First-principles data

Calculations on a Ru atom (bonded to 7 C, and to 3 Ge of the surface) of intact adsorbed Ru(EtCp)2 on Ge(100)-p(2×2) (clean, buckled dimers) (0.78 nm⁻² coverage) with r2SCAN+rVV10 (remark: partly dissociated, with a bond stretched by over 18%) yield a distance from Ru to its nearest bonded C neighbour of 2.20 Å, a longest Ru–C bond of 2.27 Å, a distance from Ru to the nearest surface Ge atom of 2.54 Å, a longest adsorbate–surface Ru–Ge bond of 2.73 Å and a height h above the top non-H atom of the adsorbate-free slab of 0.9 Å.